| compound | symmetry | system | method | computed band-gap energy [eV] |
|---|---|---|---|---|
| Hf4Co2Cu | R-3m, No. 166 | uniaxial strain ε = +1.2% along [0001] | optB88-vdW | 0.00 |
| C2H6Cl5TaTe | Cmc2_1, No. 36 | external pressure of 2 GPa | RS-DDH | 3.37 |